Relaxed structures from a DFT study of La on Zr's site next to a vacancy of O in ZrSiO4 (I41/amd)

They can include metastable forms, forms that only their symmetry keeps from distorting, and reference structures, such as a clean host or a free molecule. Many lattices were held, and may come from another functional. Learned potentials proposed many of the starting structures, and made any amorphous part.

A supercell with the defect (1 La, 119 O, 30 Si and 29 Zr atoms, charge +2, net moment 1 μB), relaxed in HSE06:
179
Lattice="-9.9342 3.3114 -8.982 3.3114 9.9342 8.982 9.9342 -3.3114 -8.982" pbc="T T T"
Si 0.003 2.364 -15.199
O -1.238 1.498 -14.651
O 1.242 1.487 -14.663
Zr -3.323 1.649 -14.225
O 0.007 3.473 -13.858
O 3.352 -0.448 -13.73
Zr 0.007 1.484 -12.634
O -2.083 1.641 -12.281
O 2.085 1.645 -12.289
O -4.538 1.717 -12.301
O 2.035 4.905 -11.661
Zr 6.613 -1.65 -11.24
Si -3.32 1.741 -11.242
Si 3.317 1.651 -11.222
Zr -0.003 5.062 -11.098
O 0.01 2.898 -10.886
O 0.014 0.444 -10.755
O -6.612 2.863 -10.842
O 3.322 7.039 -10.281
O 3.322 0.427 -10.154
O -3.229 2.929 -10.152
O 3.319 2.867 -10.149
Si 6.626 1.646 -9.745
Si 0.045 1.716 -9.744
Zr -3.339 4.99 -9.717
Zr 3.323 4.954 -9.739
O 7.944 -1.726 -9.256
O 5.472 -1.639 -9.312
O -5.47 4.935 -9.322
O -1.223 5.011 -9.276
O 1.205 4.998 -9.288
O 5.406 4.983 -9.319
O 5.419 1.638 -8.659
O -1.171 1.711 -8.665
O 1.244 1.708 -8.662
O 1.071 8.342 -8.599
Si 6.679 -1.658 -8.222
Zr 3.334 1.632 -8.247
Zr -3.172 1.7 -8.202
Si -6.669 4.916 -8.211
Si -0.003 4.997 -8.195
La 3.348 8.309 -8.202
O 3.323 -0.455 -7.826
O 3.323 3.665 -7.798
O -3.331 3.759 -7.808
O 3.325 6.055 -7.847
O -3.347 6.18 -7.82
O 6.693 -0.432 -7.155
O -0.001 3.764 -7.152
O 6.599 3.759 -7.162
O -6.679 6.156 -7.156
O -6.55 3.711 -7.116
O -0.002 6.207 -7.12
O 6.637 6.192 -7.117
Zr 6.612 1.667 -6.758
Zr 0.047 1.673 -6.732
Si 3.316 4.886 -6.733
Si -3.322 4.979 -6.729
Zr -0.036 8.301 -6.706
O -4.526 1.659 -6.371
O 8.706 1.822 -6.397
O 2.109 1.629 -6.32
O 4.549 1.617 -6.317
O -2.077 1.678 -6.306
O -4.553 8.266 -6.313
O -2.118 8.261 -6.322
O 2.032 8.316 -6.155
O 4.58 8.292 -6.112
O 2.099 4.932 -5.655
O 8.723 4.946 -5.656
O -2.099 4.967 -5.662
O 4.529 4.941 -5.649
O -4.532 4.985 -5.649
Si 9.933 1.745 -5.353
Si -3.323 1.66 -5.256
Si 3.329 1.637 -5.249
Zr 6.614 4.94 -5.229
Zr -6.609 4.959 -5.227
Zr 0.002 4.993 -5.239
Si -3.329 8.266 -5.244
Si 3.28 8.247 -5.143
O 0.02 2.894 -4.856
O 6.689 0.435 -4.827
O 0.002 0.455 -4.834
O 6.631 2.864 -4.82
O 6.659 7.041 -4.751
O -6.692 7.058 -4.845
O -0.031 7.072 -4.781
O -0.066 9.518 -4.79
O 3.312 0.431 -4.164
O -3.353 2.868 -4.174
O 3.341 2.851 -4.169
O -3.323 7.054 -4.161
O -3.327 9.487 -4.179
O 9.932 2.727 -4.092
O 3.286 7.019 -4.093
O 3.303 9.436 -4.031
Si 0.008 1.685 -3.784
Zr -3.317 4.967 -3.75
Zr 9.925 4.983 -3.753
Si 6.659 1.647 -3.743
Zr 3.312 4.936 -3.744
Si -6.667 8.265 -3.747
Si -0.026 8.298 -3.719
Si 6.626 8.263 -3.677
O 7.841 4.94 -3.316
O -5.409 4.977 -3.326
O -1.225 4.974 -3.333
O 1.218 4.979 -3.329
O 5.401 4.952 -3.326
O 5.431 1.638 -2.667
O 7.884 1.637 -2.669
O -1.215 1.732 -2.707
O 1.226 1.73 -2.697
O -5.439 8.232 -2.681
O -1.241 8.295 -2.637
O 1.188 8.325 -2.63
O 5.403 8.265 -2.62
O 7.848 8.264 -2.616
Zr 3.336 1.633 -2.276
Si -0.005 5.012 -2.274
Zr -3.34 8.254 -2.262
Si 6.613 4.961 -2.246
Zr 3.308 8.216 -2.175
O -3.377 10.352 -1.899
O -3.293 3.736 -1.834
O 3.29 3.702 -1.822
O 9.918 3.794 -1.812
O 3.31 6.144 -1.808
O -3.321 6.174 -1.836
O 9.903 6.207 -1.847
O 6.593 3.736 -1.179
O -0.002 3.8 -1.18
O -0.005 6.217 -1.186
O 6.598 6.179 -1.172
O -0.057 10.439 -1.161
Zr 0.006 1.775 -0.889
Si -3.223 11.55 -0.847
Si 3.299 4.92 -0.748
Si 9.849 5.02 -0.735
Zr -0.027 8.29 -0.745
Zr 6.641 8.265 -0.725
O -2.106 8.309 -0.322
O 2.089 8.277 -0.32
O 4.527 8.267 -0.312
O 1.987 1.536 -0.244
O -1.805 11.365 -0.017
O 2.073 4.938 0.309
O 4.504 4.932 0.337
O -2.084 4.968 0.298
O 8.614 4.976 0.305
O -4.175 11.624 0.435
Zr -0.006 5.054 0.703
Zr 6.589 4.964 0.75
Si -3.321 8.301 0.758
Si 3.308 8.283 0.762
O -0.021 7.115 1.122
O 6.627 7.052 1.163
O 0.039 9.531 1.172
O -0.002 2.891 1.256
O 3.313 7.064 1.832
O 9.899 7.072 1.847
O 3.299 9.511 1.823
Zr 3.313 4.966 2.232
Si -0.002 8.305 2.236
Si 6.625 8.269 2.236
Zr -3.331 11.573 2.412
O 1.219 5.139 2.581
O 1.202 8.248 3.325
O 5.401 8.274 3.302
O 7.835 8.286 3.319
Zr 3.305 8.277 3.733
O 3.288 6.183 4.172
O -0.017 10.371 4.798
Zr 6.598 8.266 5.19
O 2.068 8.314 5.633
O 4.514 8.326 5.607
Si 3.302 8.322 6.696
O 3.324 9.611 7.71
